harmonic transition-state theory on optB88-vdW//rev-vdW-DF2 gives the elementary step (CH3)2NNH2* → CH3N(CH2)NH2* + H* on Cl-covered Ru(0001) with 5.9 preadsorbed Cl atoms per nm² (1.02 nm² of surface per periodic cell) (remark: the same calculation in rev-vdW-DF2 missed its lab check on clean surfaces' barriers; any barrier to entering the layer is left out; may be too fast, as any rise to the separated fragments isn't counted) a log10 of the reaction probability per collision from the gas (300 °C, if the layer doesn't block it) of 0.0.